formula	system	theory	remark	gallium 2p core-level binding energy minus its mean value in the film without defects [eV]
amorphous-phase InGaZnO$_4$	Ga atom (neighbours O at 1.86, 1.87, 1.99 and 2.02 Å; H at 1.65 Å; nearest metal Zn at 2.93 Å; 1.65 Å from the defect) at an O vacancy holding one H (charge -1; as H on metal; the missing O was bonded to 3 In and 1 Ga; nearest metals Ga at 2.0 Å, Ga at 2.2 Å, In at 2.3 Å, In at 2.3 Å and In at 2.9 Å)	LAK ΔSCF on r2SCAN geometries	not checked against measurements; a learned potential made the glass; metals trap two of the electrons, and in HSE06 such forms are almost never as stable as charge +1; includes a lasting rearrangement of the glass; without the cell's charged background, about 0.2 eV higher per unit of positive charge	-0.32